Computed values

We ran HSE06 on r2SCAN geometries on a Ga atom (neighbours O at 1.81, 1.83 and 1.83 Å; H at 1.64 Å; nearest metal Zn at 2.68 Å; 1.64 Å from the defect) at an O vacancy holding one H (charge +1; as H on metal; the missing O was bonded to 2 Ga and 1 Zn; nearest metals Ga at 1.8 Å, Ga at 1.9 Å, Zn at 2.6 Å, Zn at 3.0 Å and Zn at 3.2 Å) in low-density amorphous InGaZnO4 (5.24 g/cm³) (remark: such values missed their lab check; a learned potential made the glass; the sign means little, as η is near 1) and found that its nuclear quadrupole coupling constant C_Q of ⁷¹Ga is -5.2 MHz and its quadrupole asymmetry parameter η is 0.84.